Simulation summary

Calculations on YZr2Al (Cmcm) with DFT (r2SCAN) yield a spectral reflectance R(λ) at 450 nm of 53 %, a spectral reflectance R(λ) at 550 nm of 48 %, a spectral reflectance R(λ) at 633 nm of 54 % and a spectral reflectance R(λ) at 650 nm of 55 %. Calculations on AuBiAs2 (C2/m) with DFT (r2SCAN) yield a spectral reflectance R(λ) at 450 nm of 54 %, a spectral reflectance R(λ) at 550 nm of 56 %, a spectral reflectance R(λ) at 633 nm of 54 % and a spectral reflectance R(λ) at 650 nm of 55 %. With DFT (r2SCAN), we obtain for YMg2Pt2 (Cmc21) a spectral reflectance R(λ) at 450 nm of 51 %, a spectral reflectance R(λ) at 550 nm of 58 %, a spectral reflectance R(λ) at 633 nm of 65 % and a spectral reflectance R(λ) at 650 nm of 66 %. With DFT (r2SCAN), we obtain for Ag5ScSe4 (C2/m) a spectral reflectance R(λ) at 450 nm of 35 %, a spectral reflectance R(λ) at 550 nm of 37 %, a spectral reflectance R(λ) at 633 nm of 39 % and a spectral reflectance R(λ) at 650 nm of 38 %. With DFT (r2SCAN), we obtain for MnCo4Zn2 (Cmmm) a spectral reflectance R(λ) at 450 nm of 53 %, a spectral reflectance R(λ) at 550 nm of 59 %, a spectral reflectance R(λ) at 633 nm of 62 % and a spectral reflectance R(λ) at 650 nm of 62 %. Calculations on SnTaS3 (Pnma) with r2SCAN+rVV10 yield a spectral reflectance R(λ) at 450 nm of 29 %, a spectral reflectance R(λ) at 550 nm of 35 %, a spectral reflectance R(λ) at 633 nm of 42 % and a spectral reflectance R(λ) at 650 nm of 44 %. Calculations on LaNiGa11 (C2/m) with DFT (r2SCAN) yield a spectral reflectance R(λ) at 450 nm of 74 %, a spectral reflectance R(λ) at 550 nm of 74 %, a spectral reflectance R(λ) at 633 nm of 76 % and a spectral reflectance R(λ) at 650 nm of 76 %. With DFT (r2SCAN), we obtain for La3Pd5Ge (Imma) a spectral reflectance R(λ) at 450 nm of 45 %, a spectral reflectance R(λ) at 550 nm of 48 %, a spectral reflectance R(λ) at 633 nm of 50 % and a spectral reflectance R(λ) at 650 nm of 50 %. With DFT (r2SCAN), we obtain for Ba2Cu4BiSb3 (P-4m2) a spectral reflectance R(λ) at 450 nm of 49 %, a spectral reflectance R(λ) at 550 nm of 42 %, a spectral reflectance R(λ) at 633 nm of 36 % and a spectral reflectance R(λ) at 650 nm of 35 %. With DFT (r2SCAN), we obtain for Ca2YIn3 (P4/mmm) a spectral reflectance R(λ) at 450 nm of 63 %, a spectral reflectance R(λ) at 550 nm of 63 %, a spectral reflectance R(λ) at 633 nm of 58 % and a spectral reflectance R(λ) at 650 nm of 58 %. Calculations on Cu3AsSeS3 (Cm) with DFT (r2SCAN) yield a spectral reflectance R(λ) at 450 nm of 35 %, a spectral reflectance R(λ) at 550 nm of 31 %, a spectral reflectance R(λ) at 633 nm of 30 % and a spectral reflectance R(λ) at 650 nm of 30 %. Calculations on LaGa2Al2 (P4/nmm) with DFT (r2SCAN) yield a spectral reflectance R(λ) at 450 nm of 62 %, a spectral reflectance R(λ) at 550 nm of 59 %, a spectral reflectance R(λ) at 633 nm of 61 % and a spectral reflectance R(λ) at 650 nm of 61 %. Calculations on Hf3ZrZnGa11 (P4mm) with DFT (r2SCAN) yield a spectral reflectance R(λ) at 450 nm of 61 %, a spectral reflectance R(λ) at 550 nm of 61 %, a spectral reflectance R(λ) at 633 nm of 59 % and a spectral reflectance R(λ) at 650 nm of 59 %. With DFT (r2SCAN), we obtain for NbMnGaC (P-3m1) a spectral reflectance R(λ) at 450 nm of 48 %, a spectral reflectance R(λ) at 550 nm of 50 %, a spectral reflectance R(λ) at 633 nm of 52 % and a spectral reflectance R(λ) at 650 nm of 51 %. Calculations on Y17Al12 (I-43m) with DFT (r2SCAN) yield a spectral reflectance R(λ) at 450 nm of 55 %, a spectral reflectance R(λ) at 550 nm of 58 %, a spectral reflectance R(λ) at 633 nm of 58 % and a spectral reflectance R(λ) at 650 nm of 59 %. With DFT (r2SCAN), we obtain for NiAu2Zn (Fm-3m) a spectral reflectance R(λ) at 450 nm of 55 %, a spectral reflectance R(λ) at 550 nm of 59 %, a spectral reflectance R(λ) at 633 nm of 63 % and a spectral reflectance R(λ) at 650 nm of 63 %. With DFT (r2SCAN), we obtain for scrutinyite (PbO2) a spectral reflectance R(λ) at 450 nm of 21 %, a spectral reflectance R(λ) at 550 nm of 21 %, a spectral reflectance R(λ) at 633 nm of 21 % and a spectral reflectance R(λ) at 650 nm of 21 %. Calculations on SrMg6Zn2 (P4/mmm) with DFT (r2SCAN) yield a spectral reflectance R(λ) at 450 nm of 83 %, a spectral reflectance R(λ) at 550 nm of 79 %, a spectral reflectance R(λ) at 633 nm of 77 % and a spectral reflectance R(λ) at 650 nm of 76 %. With DFT (r2SCAN), we obtain for Sr3Ag4Au4 (Immm) a spectral reflectance R(λ) at 450 nm of 48 %, a spectral reflectance R(λ) at 550 nm of 55 %, a spectral reflectance R(λ) at 633 nm of 58 % and a spectral reflectance R(λ) at 650 nm of 59 %. With DFT (r2SCAN), we obtain for Ti4FePt5 (P4/mmm) a spectral reflectance R(λ) at 450 nm of 47 %, a spectral reflectance R(λ) at 550 nm of 48 %, a spectral reflectance R(λ) at 633 nm of 50 % and a spectral reflectance R(λ) at 650 nm of 51 %. With r2SCAN+rVV10, we obtain for La4GeP2S (P2/m) a spectral reflectance R(λ) at 450 nm of 31 %, a spectral reflectance R(λ) at 550 nm of 29 %, a spectral reflectance R(λ) at 633 nm of 32 % and a spectral reflectance R(λ) at 650 nm of 32 %. With DFT (r2SCAN), we obtain for Ag4AuZn8 (Pmm2) a spectral reflectance R(λ) at 450 nm of 76 %, a spectral reflectance R(λ) at 550 nm of 75 %, a spectral reflectance R(λ) at 633 nm of 73 % and a spectral reflectance R(λ) at 650 nm of 72 %. Calculations on Hf2ZrSb (Cmcm) with DFT (r2SCAN) yield a spectral reflectance R(λ) at 450 nm of 44 %, a spectral reflectance R(λ) at 550 nm of 46 %, a spectral reflectance R(λ) at 633 nm of 52 % and a spectral reflectance R(λ) at 650 nm of 53 %. Calculations on YPd2Ag3 (P6/mmm) with DFT (r2SCAN) yield a spectral reflectance R(λ) at 450 nm of 48 %, a spectral reflectance R(λ) at 550 nm of 46 %, a spectral reflectance R(λ) at 633 nm of 54 % and a spectral reflectance R(λ) at 650 nm of 56 %.